Computed values

formula & space group & system & method & result \\
\hline
Ti$_{2}$In(010) slab & Cmcm & 14.4 Å film & DFT-r2SCAN & E$_{surf}$ 1.50 J/m² \\
Ir$_{5}$Pt & P4/mmm & - & HISS & calculated band gap 0.00 eV \\